First-principles data

At the PET-MAD-S 1.6 (machine-learned potential) level, Cs2WOBr3Cl2 in Fmm2, no. 42 shows a B0 of 10 GPa. At the DFT (PBEsol) level, ordered Cd0.25Zn0.75Te(010) in Cm, no. 8 (4.4 Å film) shows an E_surf of 0.25 J/m². According to SG4, a neutral vacancy on the fluorine sublattice (V_F) (site 1 of 2) in Fr2KCdF6 (francium potassium cadmium fluoride) in I4/m, no. 87 (30-atom cell, from the pure elements) (remark: doubtful: it includes the strain energy of another functional's geometry) has a defect formation enthalpy ΔHf of 0.58 eV. At the DFT (PBEsol) level, substitutional antimony on the tin site (Sb_Sn) in intermetallic BaPtGaSn2 in I4mm, no. 107 (10% Sb) shows a N(E) within ~0.4 eV of EF of 0.328 states/eV per atom. According to r2SCAN meta-GGA, a (010)-oriented film of Tl2Se5 (thallium selenide) (about 12 Å thick) has an ionization potential (IP) of 4.81 eV. At the r2SCAN+SOC level, Ag2TcI6 in R-3 shows a N(E) within ~0.4 eV of EF of 0.813 states/eV per atom. At the DFT (PBEsol) level, intermetallic U2Ni2Sn(100) in P4/mbm, no. 127 (6.7 Å film) shows an E_surf of 1.85 J/m². According to HSE06 hybrid DFT, Pb substituting for Ag in ScAg4 in I4/m (4.17% Pb) has a N(E) within ~0.4 eV of EF of 0.245 states/eV per atom.